HSE06 gives Pu2Ni2Sn (space group #127) (remark: not the ground state; doubtful: it relaxed to a cell whose proportions differ from the given one's by over 8%) a DOS near EF (about ±0.4 eV) of 0.461 states/eV per atom, a spin polarisation in the vicinity of the Fermi level of 20.17 % and a maximum local spin moment of 4.770 Bohr magnetons.
rVV10 predicts that a Te-on-Se substitution (TeSe) in La3BiSe2 (space group #164) (1 in 8) has a DOS near EF (about ±0.4 eV) of 0.553 states/eV per atom.
LDA predicts that a Co-on-Al substitution (CoAl) in InAlTe3 (space group #160) (1 in 7) (remark: doubtful: the result may have an error that comes from the set-up or the analysis) has a DOS near EF (about ±0.4 eV) of 0.162 states/eV per atom.
GAM gives Hg substituting for Ga in ScAuGa (space group P-6m2) (1 in 12) a DOS near EF (about ±0.4 eV) of 0.604 states/eV per atom.